DFT results

Crystal; Method; Remark; Ti-N bond length in the transition state (breaking bond) [Å]; N···H distance in the TS geometry (bond making) [Å]; ν_imag of the transition state (magnitude, slab frozen) [cm^-1]; ZPE correction to the forward barrier [eV]
reaction Ti(N(CH3)2)* + H* → Ti* + HN(CH3)2* on Si/Ti-terminated Ti5Si3(0001); rev-vdW-DF2; "the program warned about an electronic state; the saddle is only one stage's, and another may be higher; DFT didn't follow the whole path"; 2.20; 1.32; 1158; 0.00